Within r²SCAN+U+rVV10, TiICl2 in Amm2 is found to have a ΔEf of -1.53 eV per atom.

Within r2SCAN meta-GGA, SnBaRb2O4 in I-4 is found to have a nearest-neighbour Sn–O distance of 1.97 angstrom, a nearest-neighbour Ba–O distance of 2.52 angstrom and a nearest-neighbour Rb–O distance of 2.77 angstrom.

Within r2SCAN meta-GGA, Ru2HfY in P4/mmm is found to have a principal component of the electric field gradient at the yttrium site of 3.61 ×10²¹ V/m², an EFG asymmetry (Y) of 0.00, a principal component of the electric field gradient at the hafnium site of -6.35 ×10²¹ V/m², an EFG asymmetry (Hf) of 0.00, a size of the Hf NMR quadrupolar coupling CQ of 518 MHz and a maximum hafnium nuclear quadrupole resonance (NQR) frequency of 111 MHz.

ZnNdB5O10 in P21/c was studied in r2SCAN meta-GGA, where its effective mass of electrons equals 0.79 m_0.

Within r2SCAN meta-GGA, AlMn3Ti4 in P4/mmm is found to have a (ρλ)_max (worst transport axis) of 43.3 ×10⁻¹⁶ Ω m² and a transport spin polarization of -9 %.

Pd13S2 in P-1 was studied in r2SCAN meta-GGA, where its palladium 4d density of states at the Fermi energy per eV per palladium atom equals 0.48 and its sulfur 3p density of states at the Fermi energy per eV per sulfur atom equals 0.49.

MnNi5Ga2 in I4/mmm was studied in r2SCAN meta-GGA (remark: metallic, and in good metals electrons carry most of the heat), where its ratio of bulk modulus to shear modulus equals 2.35, its longitudinal sound velocity equals 5.64 km s⁻¹, its vt equals 2.94 km s⁻¹, its average speed of sound equals 3.29 km s⁻¹, its T_Debye equals 433 K and its lower limit of lattice thermal conductivity equals 1.3 W/m·K.

AlGaPtRu in Pmmm was studied in r2SCAN meta-GGA, where its volume-specific absorption cross-section σ_abs/V of a small sphere in H₂O (400–700 nm) equals 14 μm²/μm³ and its volume-specific absorption cross-section σ_abs/V of a small sphere in H₂O (700–1350 nm) equals 6.5 μm²/μm³.

Within r2SCAN meta-GGA, NdSmO4 in Cm is found to have a ΔEf of -3.11 eV per atom.

Within r2SCAN meta-GGA, Al2Ga4La in Immm is found to have a dNN(Ga–Ga) of 2.46 angstrom, a nearest-neighbour Ga–Al distance of 2.48 angstrom and a nearest-neighbour La–Ga distance of 3.26 angstrom.

RuTl2Cl4F2 in C2/m was studied in r²SCAN+rVV10, where its mean atomic volume equals 22.3 Å^3/atom.

Within r2SCAN meta-GGA, rhombohedral neodymium oxyfluoride is found to have a B0 of 133 GPa.

SnPb2CaCl8 in P2/m was studied in r²SCAN shifted to the HSE06 gap + spin-orbit coupling, where its lowest photon energy with direct absorption coefficient α_dir ≥ 1 μm⁻¹ equals 3.47 eV, its theoretical absorption onset relative to the band gap equals 0.31 eV, its lowest photon energy with direct absorption coefficient α_dir ≥ 10 μm⁻¹ equals 3.82 eV, its α_direct at λ = 589 nm equals 0.00 per μm and its ideal PCE at 0.5 μm absorber thickness (direct transitions only) equals 1.3 %.

Within r2SCAN meta-GGA, RhPtSr2N2 in Pmmm is found to have an elastic modulus c44 of 36.6 GPa, an elastic modulus c55 of 32.4 GPa and an elastic modulus c66 of 26.5 GPa.

Within r2SCAN meta-GGA, Cr7W in R-3m is found to have a magnitude of ms(W) with SOC of 0.78 μ_B and a magnitude of ms(Cr) with SOC of 2.36 μ_B.

Within HSE06 hybrid DFT, TiVP2O8 in P1 is found to have a theoretical Eg of 1.66 eV.